## HfSnSiGeO8 (space group Imm2)
DFT (PBEsol) results
mixing enthalpy with respect to Immm Sn2SiGeO8 and Immm Hf2SiGeO8: 9.684 meV per atom